Simulation summary

Q: What does optB86b-vdW give for ordered AlSe0.75S0.25 (P3m1) (same cell size and shape as Ga4Se3S)?
A: The calculated direct gap E_g,dir is 1.810 eV.

Task: estimate the GW (G₀W₀@PBE) result for calcite-type aluminum orthoborate (biaxially strained by +3% in the (0001) plane).
Answer: calculated bandgap energy 8.26 eV

Q: What does r2SCAN+D3(BJ) give for In3As2Sb (I-4m2) (remark: doubtful: it includes the strain energy of another functional's geometry)?
A: The formation energy from the elements is -0.30 eV per atom.

Q: What does r2SCAN+rVV10 give for SnSTe (P3m1)?
A: The near-Fermi-level density of states (DOS, window half-width ≈ 0.4 eV) is 0.318 states/eV per atom.

Task: estimate the MACE-MPA-0+D3(BJ) (machine-learned potential) result for BiInGa2O6 (R3) (remark: without LO-TO splitting).
Answer: highest-frequency Γ mode without LO–TO splitting 637 cm^-1

Task: estimate the DFT-PBE result for ZrTa2W3C6 (Cm) (-0.8% axial strain in the [010] direction).
Answer: near-Fermi-level density of states (DOS, window half-width ≈ 0.4 eV) 0.373 states/eV per atom, strain energy 0.969 meV atom⁻¹ and uniaxial stress (+ tensile, − compressive) -3.319 GPa

Task: estimate the PET-MAD-S 1.6 (machine-learned potential) result for PtNiGe2 (Pmc2_1) (biaxially strained by +2.4% in the (001) plane).
Answer: strain energy 5.655 meV atom⁻¹ and mean in-plane normal stress in the tension-positive convention 2.304 GPa

Task: estimate the PET-OMat-S (machine-learned potential) result for ilmenite-type ZnSnO3 (R-3) (+1.5% biaxial strain in the (0001) plane).
Answer: strain energy 5.197 meV atom⁻¹ and mean in-plane normal stress in the tension-positive convention 4.698 GPa